Calculated properties

HSE06 gives monoclinic Ag$_{2}$B$_{2}$TeSe$_{3}$ (C2) (remark: doubtful: the cell and its end members may not have kept one structure) an energy of mixing ΔE$_{mix}$ (reference states: AgBSe$_{2}$ and AgBTe$_{2}$, both in space group I$\bar{4}$2d) of 7.814 meV/atom.
HSE06 gives AgBTeSe (I212121) (remark: doubtful: the cell and its end members may not have kept one structure) an energy of mixing ΔE$_{mix}$ (reference states: AgBSe$_{2}$ and AgBTe$_{2}$, both in space group I$\bar{4}$2d) of 7.713 meV/atom.